- rhombohedral LaYAl2O6 [R32, No. 155], under biaxial strain of +1.5% in the (10-10) plane: PBE (remark: doubtful: the cells may differ in a second way, such as a distortion that only some of them made, so their differences needn't come from the stated change) average nearest-neighbor distance 2.008 Å, distance from lanthanum to the closest atom in its first coordination shell 2.399 Å, maximum distance from La to its first-shell neighbors 2.492 Å, strain perpendicular to the (10-10) plane -0.950 %
- LiMoP2O8 [P21/c], -4.5% uniaxial strain along [100], other dimensions held: PBE average nearest-neighbor distance 1.582 Å, distance from oxygen to the closest atom in its first coordination shell 1.478 Å, maximum distance from O to its first-shell neighbors 1.585 Å